Calculated properties

| Formula | Case | Theory | Remark | Lowest zone-center optical phonon (20-atom cell, no LO-TO splitting) [cm-1] | Highest zone-center optical phonon (20-atom cell, no LO-TO splitting) [cm-1] |
|---|---|---|---|---|---|
| perovskite KNbO3 | (001) film at -3% biaxial strain, space group P4mm | DFT-PBEsol | not checked against measurements | 85 | 926 |